{"compound": "(110)-oriented In2ZnLa3 surface", "space_group": "P4/mmm", "system": "thickness t = 8.0 Å", "method": "PET-OMat-S (machine-learned potential)", "E_surf [J m⁻²]": 0.69}
{"compound": "YScCS", "space_group": "R3m", "system": "N substituting for C, 1 in 13", "method": "r²SCAN", "calculated electronic gap between occupied and empty levels [eV]": 0.000}
{"compound": "(11-20)-oriented Al2B2P3As surface", "space_group": "P3m1", "system": "thickness t = 5.3 Å", "method": "PBEsol+D3", "valence band maximum below the vacuum level [eV]": 4.89}
{"compound": "Al2Cu4Sr3", "space_group": "C2/m", "method": "r²SCAN", "calculated electronic band gap [eV]": 0.00}
{"compound": "Pd2AgZn6", "space_group": "P-62m", "method": "r²SCAN", "lattice constant a [Å]": 7.431, "c-axis length [Å]": 2.744, "density [g/cm3]": 9.022, "mean nearest-neighbour (NN) spacing [Å]": 2.631, "minimum atomic pair distance r_min [Å]": 2.568}
{"compound": "NbRbCs2OF5", "space_group": "I4mm", "system": "In(Nb) defect, 1/4 substitution", "method": "PBEsol", "remark": "doubtful: a missing or small moment may come from starting with too little spin, or none", "average DOS within approximately ±0.4 eV of the Fermi level [states/eV per atom]": 0.215}
{"compound": "CuPd5As", "space_group": "P4/mmm", "system": "neutral Vac(Pd) defect (11-fold site), cell size N_atoms = 28", "method": "r2SCAN+SOC", "average DOS within approximately ±0.4 eV of the Fermi level [states/eV per atom]": 0.541}
{"compound": "Sn2InPd3", "space_group": "Cmcm", "method": "PBEsol", "min. optical phonon freq. at Γ (imag. as negative) [cm⁻¹]": 64.67}
{"compound": "BaZn2Sb2", "space_group": "Pnma", "system": "(010) surface, 4.5 Å film", "method": "LDA", "remark": "doubtful: it includes the strain energy of another functional's geometry", "E_surf [J m⁻²]": 0.69}
{"compound": "Ta4Ba3O12", "space_group": "Im-3m", "method": "r²SCAN", "lattice constant a [Å]": 8.090}
{"compound": "TaKS5", "space_group": "P21/c", "system": "neutral Vac(S) defect (site 5 of 10), supercell size: 56 atoms, reference: pure elements", "method": "r²SCAN", "formation enthalpy [eV]": 0.52}
{"compound": "NiCuAl3", "space_group": "R3m", "method": "HISS", "average DOS within approximately ±0.2 eV of the Fermi level [states/eV per atom]": 0.274}
{"compound": "Sc4Ru2ZnGa", "space_group": "R-3m", "system": "(11-20) surface, 6.9 Å film", "method": "PBEsol", "calculated electronic band gap [eV]": 0.00}
{"compound": "Pd6Sb2P", "space_group": "P-62m", "system": "(10-10) surface, 18.0 Å film", "method": "HSE06", "average DOS within approximately ±0.2 eV of the Fermi level [states/eV per atom]": 0.342}
{"compound": "ThCaBr6", "space_group": "Pmma", "method": "rVV10", "cell volume per atom [Å³/atom]": 29.5}
{"compound": "(11-20)-oriented OsCrKO6 surface", "space_group": "P312", "system": "thickness t = 7.6 Å", "method": "PBEsol", "remark": "not the ground state", "magnetic moment [μB per atom]": 0.11}
{"compound": "Sc4CoSb", "space_group": "C2/c", "system": "neutral Sc-on-Sb antisite, 24-atom cell", "method": "PBEsol", "calculated electronic gap between occupied and empty levels [eV]": 0.000}
{"compound": "Ti2HfN3", "space_group": "P4/nmm", "system": "O(N) defect (next to 6 Ti), 1/24 substitution", "method": "r2SCAN+rVV10", "substitution energy [eV]": -1.71}
{"compound": "(10-10)-oriented AuIr2La3Mg3 surface", "space_group": "P-62m", "system": "thickness t = 13.1 Å", "method": "HSE06", "work function [eV]": 2.35}
{"compound": "ZrMo4", "space_group": "I4/m", "method": "PBEsol", "cell volume per atom [Å³/atom]": 16.3}
{"compound": "Al2MoNbTi", "space_group": "P-1", "method": "MS2", "remark": "doubtful: it includes the strain energy of another functional's geometry", "formation energy [eV atom⁻¹]": -0.25}
{"compound": "Au3Ni8", "space_group": "C2/m", "method": "PET-OMat-S (machine-learned potential)", "cell volume per atom [Å³/atom]": 12.7}
{"compound": "(101)-oriented SnIn2Ag2 surface", "space_group": "P4/mbm", "system": "thickness t = 9.1 Å", "method": "r²SCAN", "work function [eV]": 4.06}
{"compound": "La2MgP2", "space_group": "P4/mbm", "method": "PBEsol", "cell volume per atom [Å³/atom]": 23.4}
{"compound": "RhV15", "space_group": "Pm-3m", "system": "neutral Rh(V) defect (site 2 of 4), cell size N_atoms = 32", "method": "r²SCAN", "average DOS within approximately ±0.4 eV of the Fermi level [states/eV per atom]": 1.233}
{"compound": "tetragonal WO3", "space_group": "P4/ncc", "system": "Ni substituting for W, 12.5% Ni", "method": "PBEsol+U", "remark": "doubtful", "net spin magnetisation per cell [μB]": 0.470}
{"compound": "(100)-oriented Al3Ga2O8 surface", "space_group": "C2/m", "system": "thickness t = 4.5 Å", "method": "r2SCAN+D3(BJ)", "work function [eV]": 6.62}
{"compound": "Co2PtNi4", "space_group": "Imm2", "system": "(100) surface, 6.3 Å film", "method": "PBEsol", "mean nearest-neighbour (NN) spacing [Å]": 2.390, "slab thickness d between the centres of the outermost atoms [Å]": 5.179, "minimum atomic pair distance r_min [Å]": 2.340}
{"compound": "FeNi6", "space_group": "R-3", "system": "(10-11) surface, 4.1 Å film", "method": "r²SCAN", "magnetic moment [μB per atom]": 1.11}
{"compound": "Hf2ZnC", "space_group": "P63/mmc", "system": "B substituting for C, 1 in 8", "method": "vdW-DF-cx", "remark": "doubtful: it includes the strain energy of another functional's geometry", "substitution energy [eV]": 1.33}
{"compound": "Ga2Au5Ge2", "space_group": "C2/m", "system": "Cd(Ga) defect, 1/6 substitution", "method": "HSE06", "substitution energy [eV]": -0.01}
{"compound": "Ru3BiO6", "space_group": "R3", "system": "neutral Vac(O) defect (4-fold site), supercell size: 30 atoms, reference: pure elements", "method": "r²SCAN", "formation enthalpy [eV]": 2.58}